Simulation summary

wurtzite-type AlN with calcium substituted on 8.33% and titanium on 8.33% of the cation sites, (0001)-oriented film at -2% epitaxial strain, biaxial, one Al40Ca4Ti4N48 special quasirandom structure, uniform switching through the hexagonal layered (h-BN-type) phase
functional: HSE06 on r2SCAN+rVV10 geometries
remark: not checked against measurements
switching barrier: 520.4 meV per formula unit

extra W atom in borosilicate glass with four B to 15 Si, charge state +3, averaged over the lowest-energy site in each cell
functional: r²SCAN
remark: the glass is a bond-switching model
Bader charge of W: 2.02 e
net spin moment: 3 μB

Si_Ga in free-standing monolayer GaTe
functional: rev-vdW-DF2
most stable charge with Fermi level in mid gap: 1 e

RuTi [Pm-3m], Sn on Ru's site
functional: optB86b-vdW on r2SCAN geometries
remark: not checked against measurements
solution energy (against bulk Sn and bulk Ru): 1.98 eV

Hf(NMe2)4 adsorbed on β-Si3N4(0001) with 6.0 Si-H and 6.0 NH per nm², molecular adsorption, coverage 0.67 nm⁻²
functional: rev-vdW-DF2//r2SCAN+rVV10
remark: not checked against measurements
adsorption energy (negative if bound): -0.65 eV

HfSiO4 [I41/amd], Fe migration by the interstitial mechanism, path: the lowest for long-range travel along one line, charge 0
functional: HSE06
remark: the supercell may bias an open shell's anisotropy; not checked against measurements
lowest principal value of the saddle's elastic dipole less the ground state's orientation average (positive if it expands the crystal): 0.5 eV
middle principal value of the saddle's elastic dipole less the ground state's orientation average (positive if it expands the crystal): 1.5 eV
highest principal value of the saddle's elastic dipole less the ground state's orientation average (positive if it expands the crystal): 3.9 eV

single Ti adatom at a close-packed step on vicinal Rh(100)
functional: transition-state theory on PBEsol
remark: the same calculation in r2SCAN+rVV10 missed its lab check on barriers
rate per path of hopping along the step's foot (25 °C): 21 s⁻¹
rate per path of hopping along the step's foot (100 °C): 4200 s⁻¹
rate per path of hopping along the step's foot (250 °C): 1.8e+06 s⁻¹
rate per path of hopping along the step's foot (400 °C): 5.1e+07 s⁻¹

amorphous Ga-Zn oxide (Ga:Zn = 5:1), Ga atom (with a share of the trapped electrons; neighbours O at 1.95, 1.97, 2.09 and 2.24 Å; nearest metal Zn at 2.34 Å; 3.68 Å from the defect) at interstitial H (charge -1; as a hydroxyl; nearest metals Zn at 2.5 Å, Ga at 2.5 Å, Zn at 2.6 Å, Ga at 2.8 Å and Ga at 3.0 Å)
functional: r²SCAN
remark: not checked against measurements; a learned potential made the glass; metals trap two of the electrons; without the cell's charged background, about 0.2 eV higher per unit of positive charge; with the core hole its sign may differ
initial-state Ga 1s binding-energy shift (relative to its element's mean in the defect-free film): -0.60 eV
initial-state Ga 1s binding-energy shift (relative to the same atom without the defect): -0.91 eV